{"formula": "PdCo₂Fe₂Ni₂", "sg": "Cm, no. 8", "case": "R3m order with 0% unlike pairs", "xc": "r2SCAN", "magnetic moment [μB per atom]": 1.58}
{"formula": "CuPt₄Ni₃", "sg": "P4/mmm, no. 123", "case": "+3% uniaxial strain along [001]", "xc": "PBEsol", "magnetic moment [μB per atom]": 0.40}